Calculated properties

* monoclinic YCu2Te3 (space group C2/m): r2SCAN+rVV10 formation energy -0.69 eV per atom
* Na4TeO5 (space group P-1): r2SCAN+rVV10 formation energy -1.77 eV per atom
* monoclinic ZnNi2O3(O2) (space group C2/m): r2SCAN formation energy -0.98 eV per atom
* trigonal ordered Al2CSe0.5S0.5 (space group P3m1): HSE06 formation energy -0.62 eV per atom
* hexagonal Ca(SH)I (space group P63mc): r2SCAN+rVV10 formation energy -1.37 eV per atom
* Ca3InP3 (space group Pnma): r2SCAN formation energy -1.16 eV per atom
* monoclinic RbKZnI4 (space group P21/m): r2SCAN+rVV10 formation energy -1.28 eV per atom
* rhombohedral Tb2Au2Zn15 (space group R-3m): r2SCAN formation energy -0.33 eV per atom
* orthorhombic Ba2Rh5Sn4 (space group Fmmm): r2SCAN formation energy -0.60 eV per atom
* triclinic Ba7ZnAs16S32 (space group P1): HSEsol formation energy -0.73 eV per atom
* tetragonal SrTiO3: r2SCAN formation energy -3.45 eV per atom; vs measured: SrTiO3 (Pm-3m): formation enthalpy = -1672.4 kJ/mol (298 K)
* orthorhombic Y3SiO (space group Pnma): r2SCAN formation energy -1.63 eV per atom
* orthorhombic Bi2In3S7 (space group Cmc21): r2SCAN+rVV10 formation energy -0.53 eV per atom
* orthorhombic ordered Sr0.5Ca0.5Cu (space group Pmma): r2SCAN formation energy -0.06 eV per atom
* hexagonal Ti2GaN (space group P63/mmc): r2SCAN+rVV10 formation energy -1.37 eV per atom
* trigonal Dy3InSe2 (space group P-3m1): r2SCAN+rVV10 formation energy -1.55 eV per atom
* triclinic Ga18O19(AsO4)5(NO3) (space group P1): HSEsol formation energy -1.73 eV per atom
* monoclinic ordered CuAlTe0.5Se1.5 (space group C2): r2SCAN formation energy -0.66 eV per atom
* LiSc2O3 (space group Immm): r2SCAN formation energy -3.20 eV per atom
* orthorhombic KAu4Sn6 (space group Fddd): r2SCAN formation energy -0.21 eV per atom
* Sr2CuO2Cl (space group R-3m): r2SCAN+rVV10 formation energy -2.42 eV per atom
* 2H-LiNbSe2: r2SCAN formation energy -1.24 eV per atom
* orthorhombic Sc7Pd2Te2 (space group Imm2): r2SCAN formation energy -0.85 eV per atom
* Ca8Y (space group I4/mmm): r2SCAN formation energy 0.05 eV per atom